[HSE06] Zn4SeS3 (P-43m), interstitial K, an ordered alloy (remark: this charge state isn't settled): K–S nearest-neighbour bond length for charge -1 = 2.78 angstrom